According to r²SCAN-D4/SMD//B3LYP-D4, the reaction of HF(aq) with the silicon nitride model cage Si4(NH)6 that breaks the Si–N bond of SiH-NH at one corner (remaining corners terminated with H) (3 further explicit waters, etchant at 1 mol/L, associative path) (remark: this method missed its lab check; the change with temperature is unreliable; ωB97M-V's Si-N barriers are far below those from measured etch rates) has a log10(k_Eyring/s⁻¹) per bond at 80 °C with 1 mol/L etchant of 8.7. At the LC-ωPBE-D3(BJ)/SMD//B3LYP-D4 level, the aqueous-phase reaction of OH⁻/N(CH3)4⁺ with the low-k OSG model cluster Si(CH3)3–OSiH3 that breaks the Si–O bond (3 further explicit waters, etchant at 1 mol/L, its parts already together, associative path) (remark: this method missed its lab check; the change with temperature is unreliable) shows a log10 of the Eyring rate constant per bond (s⁻¹) at 80 °C and 1 M preassociated etchant of 0.1. At the r²SCAN-D4/SMD//B3LYP-D4 level, the aqueous cleavage of the Si-Si bond of SiH3-SiH3 (a cluster model of silicon) by F⁻ with NH4⁺ (3 further explicit waters, etchant at 1 mol/L, its parts already together, associative path) (remark: this method missed its lab check; the change with temperature is unreliable; rough, as its top isn't a saddle) shows a log10 of the Eyring rate constant per bond (s⁻¹) at 80 °C and 1 M preassociated etchant of -3.3. At the r²SCAN-D4/SMD//B3LYP-D4 level, the reaction in which solvent water hydrolyzes the Ge–N bond of a Ge(OH)3-NH2 cluster mimicking an oxidized germanium nitride surface (3 further explicit waters, in pure water, associative path) (remark: this method missed its lab check; the change with temperature is unreliable) shows a log10 of the per-bond transition state theory rate in s⁻¹ at 80 °C in pure H2O of 8.2 and a log10 of the per-bond transition state theory rate in s⁻¹ at 160 °C in pure H2O of 7.4. According to DLPNO-CCSD(T)/CBS//B3LYP-D4 plus ωB97M-V/SMD solvation, aqueous Si-O scission with F⁻ as the etching species (Si(OH)3-OSiH3 cluster for SiO2) (4 further explicit waters, etchant at 1 mol/L, associative path) (remark: this method missed its lab check; the change with temperature is unreliable) has a log10(k_Eyring/s⁻¹) per bond at 80 °C with 1 mol/L etchant of 2.3. At the ωB97M-V/C-PCM//B3LYP-D4 level, Si-N bond breaking by acid hydrolysis (H3O⁺ in water, Si3N4 cluster model Si(NH2)3-NHSiF3) (3 further explicit waters, etchant at 1 mol/L, associative path) (remark: this method missed its lab check; the change with temperature is unreliable; probably overstates the barrier, as another protonated group would leave first; ωB97M-V's Si-N barriers are far below those from measured etch rates) shows a log10(k_Eyring/s⁻¹) per bond at 80 °C with 1 mol/L etchant of -3.3 and a log10(k_Eyring/s⁻¹) per bond at 160 °C with 1 mol/L etchant of -0.5. At the LC-ωPBE-D3(BJ)/SMD//B3LYP-D4 level, the aqueous cleavage of the Si-O bond of Si(OH)3-OSiH3 (a cluster model of SiO2) by water (helped by NH4⁺) (3 further explicit waters, etchant at 1 mol/L, associative path) (remark: this method missed its lab check; the change with temperature is unreliable) shows a log10(k_Eyring/s⁻¹) per bond at 80 °C with 1 mol/L etchant of -1.5. At the ωB97M-V/C-PCM//B3LYP-D4 level, the Si–N scission of a water-solvated silicon nitride cluster (Si(NHSiH3)2(OH)-NHSiH3) by HF in combination with the H3O⁺ cation (3 further explicit waters, etchant at 1 mol/L, its parts already together, associative path) (remark: this method missed its lab check; the change with temperature is unreliable; ωB97M-V's Si-N barriers are far below those from measured etch rates) shows a log10 of the Eyring rate constant per bond (s⁻¹) at 80 °C and 1 M preassociated etchant of 7.3. At the PBE0-D3(BJ)/SMD//B3LYP-D4 level, H3O⁺-assisted hydrolysis of Si(OH)F2–CH3 (a cluster mimicking low-k organosilica) at the Si–C bond in water (3 further explicit waters, etchant at 1 mol/L, associative path) (remark: this method missed its lab check; the change with temperature is unreliable; probably too high, as the hydronium must stay beside the bond) shows a log10(k_Eyring/s⁻¹) per bond at 80 °C with 1 mol/L etchant of -16.2 and a log10(k_Eyring/s⁻¹) per bond at 160 °C with 1 mol/L etchant of -12.6. According to PBE0-D3(BJ)/SMD//B3LYP-D4, the aqueous cleavage of the Si-F bond of Si(SiH3)3-F (a cluster model of silicon after a halogen's etch) by water (helped by F⁻) (3 further explicit waters, etchant at 1 mol/L, associative path) (remark: this method missed its lab check; the change with temperature is unreliable) has a log10(k_Eyring/s⁻¹) per bond at 80 °C with 1 mol/L etchant of 3.3. At the ωB97M-V/C-PCM//B3LYP-D4 level, Si–O bond cleavage in SiF3-OSi(OH)3 (a cluster model of SiO2) by HF in aqueous solution (3 further explicit waters, etchant at 1 mol/L, associative path) (remark: this method missed its lab check; the change with temperature is unreliable) shows a log10(k_Eyring/s⁻¹) per bond at 80 °C with 1 mol/L etchant of 6.1. According to r²SCAN-D4/SMD//B3LYP-D4, aqueous germanium–hydrogen bond oxidation in the GeH(SiH3)F–H cluster model of SiGe with HO2⁻ as the oxidizing agent (3 further explicit waters, etchant at 1 mol/L, multistep oxidation) (remark: this method missed its lab check; the change with temperature is unreliable; ωB97M-V's barriers for Ge and SiGe are far above those from measured etch rates) has a log10(k_Eyring/s⁻¹) per bond at 80 °C with 1 mol/L etchant of 2.4. At the ωB97M-V/C-PCM//B3LYP-D4 level, Si(OSiH3)2(OH)–CH3 + F⁻(aq) (Si–C cleavage, low-k OSG cluster model) (3 further explicit waters, etchant at 1 mol/L, associative path) (remark: this method missed its lab check; the change with temperature is unreliable) shows a log10(k_Eyring/s⁻¹) per bond at 80 °C with 1 mol/L etchant of -13.1. At the ωB97M-V/C-PCM//B3LYP-D4 level, the aqueous oxidation of the Si-Si bond of Si(SiH3)2(OH)-SiH3 (a cluster model of silicon) by H2O2 with H3O⁺ (3 further explicit waters, etchant at 1 mol/L, its parts already together, one-step oxidation) (remark: this method missed its lab check; the change with temperature is unreliable) shows a log10 of the Eyring rate constant per bond (s⁻¹) at 80 °C and 1 M preassociated etchant of -5.2. At the PBE0-D3(BJ)/SMD//B3LYP-D4 level, Ga–Sb bond cleavage in GaCl2(H2O)-SbH2 (a cluster model of GaSb) by HBr in aqueous solution (3 further explicit waters, etchant at 1 mol/L, its parts already together, a path on which the metal first binds the new group) (remark: this method missed its lab check; the change with temperature is unreliable; the metal has fewer neighbors than in many solids, so may react far more easily than its film; the metal may hold too few waters; ωB97M-V's barriers on metals are below measured ones) shows a log10 of the Eyring rate constant per bond (s⁻¹) at 80 °C and 1 M preassociated etchant of 2.2. According to ωB97M-V/C-PCM//B3LYP-D4, the cleavage of the Si–N bond in the silicon nitride model cluster Si(NH2)3-NH2 by aqueous HF2⁻ in the presence of NH4⁺ (3 further explicit waters, etchant at 1 mol/L, its parts already together, associative path) (remark: this method missed its lab check; the change with temperature is unreliable; ωB97M-V's Si-N barriers are far below those from measured etch rates) has a log10 of the Eyring rate constant per bond (s⁻¹) at 80 °C and 1 M preassociated etchant of 4.6.